Swarts reagent (SbF3) [C2/c, #15]; the Bethe-Salpeter equation (on r2SCAN's bands); binding energy of the lowest singlet exciton by the Bethe-Salpeter equation: 0.890 eV; height of the first bright exciton above the lowest singlet: 0.000 meV; total oscillator strength of the first bright exciton: 5.64 per nm³; best-polarised oscillator strength of the first bright exciton: 16.9 per nm³; height of the lowest singlet exciton above the lowest triplet: 893.3 meV